Calculated properties

Crystal, Theory, Remark, Decadic logarithm of the forward rate coefficient in s⁻¹ at 200 °C, Decadic logarithm of the forward rate coefficient in s⁻¹ at 300 °C, Decadic logarithm of the forward rate coefficient in s⁻¹ at 400 °C, "log10(k_rev/s⁻¹) at 300 °C, per site at unit coverages"
BNB* → BN* + B* on Mo(110), harmonic transition-state theory on r2SCAN+rVV10//rev-vdW-DF2, the same calculation in rev-vdW-DF2 missed its lab check on barriers, 0.3, 2.5, 4.0, 2.9